Simulation summary

## gas-phase ligand-exchange reaction GeCl4 + In(CH3)3 → GeCl3CH3 + In(CH3)2Cl
ωB97X-D3(BJ) results
Ge-Cl distance (reacting bond in the first reactant): 2.11 Å
Ge-Cl Mayer bond order (reacting bond in the first reactant): 1.12
Hirshfeld charge on the Ge in the first reactant: 0.42 e
In-C distance (reacting bond in the second reactant): 2.15 Å
In-C Mayer bond order (reacting bond in the second reactant): 1.03
Hirshfeld charge on the In in the second reactant: 0.60 e